Computed values

tetragonal BaRuAs (space group P4/nmm), (001) plane strained biaxially by -2% / WC (remark: doubtful: it relaxed to a cell whose proportions differ from the given one's by over 8%) / density of states within about 0.2 eV of the Fermi level 0.763 states/eV per atom / energy relative to the unstrained cell 6.986 meV/atom / mean in-plane stress, positive in tension -2.045 GPa
rhombohedral La2NiTe (space group R-3m), in the unit cell of La2PtTe / DFT-r2SCAN / density of states within about 0.2 eV of the Fermi level 0.609 states/eV per atom / mean Fermi velocity 2.630 10⁵ m/s
tetragonal YFe2GeSi (space group I4mm), (001) plane strained biaxially by -0.75% / DFT-HSE06 (remark: doubtful: the run may have ended in a false, metastable or unconverged electronic or spin state) / volume 15.5 Å³/atom
orthorhombic ScRhZnAu (space group Pmmm) / DFT-HSE06 / density of states within about 0.2 eV of the Fermi level 0.366 states/eV per atom / mean Fermi velocity 6.172 10⁵ m/s
tetragonal BeCd2ZnTe4 (space group I-4) / DFT (LDA) / calculated band gap 1.43 eV
tetragonal CuIn3P2Te2 (space group P-4m2) / PET-OMat-S+D3(BJ) (machine-learned potential) / shear modulus (Hill average) 22.97 GPa / Young's modulus (Hill average) 60.62 GPa / elastic constant C11 89.44 GPa / elastic constant C12 31.74 GPa / elastic constant C13 46.60 GPa / elastic constant C33 75.75 GPa
Zr4Cr (space group R-3m) / DFT-HSE06 / lowest optical phonon at the zone centre (negative if imaginary) 113.6 cm⁻¹
rhombohedral Al2S3 (space group R-3) / DFT-r2SCAN (remark: doubtful: two programs disagree under PBEsol) / mean lattice thermal conductivity at 300 K 6.662 W/(m K) / lattice thermal conductivity across the c axis at 300 K 7.281 W/(m K) / mean lattice thermal conductivity at 300 K with a single isotope of each element 6.680 W/(m K)
monoclinic K3GaP2O8 (space group C2/m) / HSE06+BSE / binding energy of the lowest direct exciton 1.222 eV / refractive index at 589 nm with excitons 1.685
Li4AgAu3Se4 (space group C2/m) / SevenNet-l3i5 (machine-learned potential) (remark: without LO-TO splitting) / highest zone-center phonon 341 cm-1
CaFeOS (space group P21) / DFT-HSE06 / magnetic moment 0.00 μB/atom
Ta2O5 (space group C2/m), +1% biaxial strain in the (100) plane / HISS+SOC / calculated band gap 5.47 eV [measured: unstrained Ta2O5 (phase not stated): band gap 4.1 eV (approximate value)]
monoclinic SiO2 (space group P2_1/c), (001) plane strained biaxially by -0.8% / HISS / calculated band gap 8.62 eV [measured: unstrained SiO2 (phase not stated): band gap 9.0 eV (300 K)]
orthorhombic Mg2NiGa3 (space group Pmm2) / PET-OMat-S (machine-learned potential) / formation energy -0.19 eV/atom
monoclinic GeAs / rVV10 / formation energy -0.03 eV/atom
triclinic H2InI3Br2 (space group P1) / HSE06+D3(BJ) / calculated band gap 3.37 eV
monoclinic Cs2SnCd2Te4 (space group C2/m), in the unit cell of Rb2SnCd2Te4 / DFT-PBEsol / lowest optical phonon at the zone centre (negative if imaginary) 38.66 cm⁻¹ / mean electronic relative permittivity 8.635 / long-wavelength refractive index (mean over directions) 2.939
monoclinic MgCd2SeSTe (space group Cm) / WC / hole mass (harmonic mean over directions) 0.267 m_e
tetragonal AgGaSnO4 (space group I-4), in the unit cell of AgScSnO4 / r2SCAN+D3(BJ) / lowest optical phonon at the zone centre (negative if imaginary) 44.65 cm⁻¹
monoclinic ZnHg4SSeTe3 (space group Cm) / MACE-MPA-0 (machine-learned potential) / formation energy -0.24 eV/atom
orthorhombic GeSi2 (space group Imma), at a pressure of 4 GPa / DFT-r2SCAN / lowest optical phonon at the zone centre (negative if imaginary) 102.3 cm⁻¹ / mean lattice thermal conductivity at 300 K 57.56 W/(m K) / mean lattice thermal conductivity at 300 K with a single isotope of each element 64.90 W/(m K)
trigonal FrRbAg2Te2 (space group P-3m1) / DFT-PBEsol / volume 35.2 Å³/atom
rhombohedral Sc4GaAl3N8 (space group R3m) / DFT-PBEsol / shear modulus (Hill average) 162.4 GPa / Young's modulus (Hill average) 393.6 GPa / elastic constant C11 458.8 GPa / elastic constant C12 127.2 GPa / elastic constant C13 90.76 GPa
trigonal Sn5Si2C (space group P3m1), at a pressure of 2 GPa / DFT-r2SCAN / lowest optical phonon at the zone centre (negative if imaginary) 32.67 cm⁻¹
tetragonal Pt2AgZn (space group P4/mmm), at a pressure of 6 GPa / vdW-DF2 / volume 16.6 Å³/atom
hexagonal CaZnOTe (space group P6_3mc) / DFT-PBEsol / elastic Debye temperature 280.5 K
trigonal BaCa2P2 (space group P-3m1), [11-20] axis strained uniaxially by +3% / DFT-PBEsol / static dielectric constant 16.4
monoclinic In2Br4ICl (space group Cm), in the unit cell of Sc2Br4ICl / DD-r2SCANH / calculated smallest direct gap 4.616 eV
Zr2CO (space group P4/mmm) / MS2 / volume 12.4 Å³/atom
tetragonal Pd2AuZn3 (space group P4/mmm), (001) plane strained biaxially by +1.5% / DFT-HSE06 / density of states within about 0.2 eV of the Fermi level 0.236 states/eV per atom / energy relative to the unstrained cell 2.169 meV/atom / mean in-plane stress, positive in tension -0.024 GPa
CaCdAsCl (space group R-3m) / rVV10 / elastic constant C13 32.74 GPa / elastic constant C33 38.98 GPa / elastic constant C44 25.44 GPa / Poisson's ratio (Hill average) 0.297
Ba2TiSnS6 (space group R-3) / DFT-r2SCAN (remark: doubtful) / hole mass (harmonic mean over directions) 0.530 m_e